Simulation summary

Formula  Case  Method  Remark  Core-level O 1s binding-energy shift (relative to the mean line inside the bixbyite In2O3) [eV]  Initial-state part of the O 1s shift (relative to the mean line inside the bixbyite In2O3) [eV]  Final-state (screening) part of the O 1s shift (relative to the mean line inside the bixbyite In2O3) [eV]
a-Al₂O₃/bixbyite In₂O₃(001)  O atom (bonded to 3 Al at 1.79 to 1.82 Å; 4.6 Å into the amorphous Al2O3 from the interface) in a stack  PBEsol ΔSCF on HSE06 geometries  atoms' shifts narrowly missed their lab check; one small model of the interface; includes this model's interface dipole  0.70  -0.80  1.50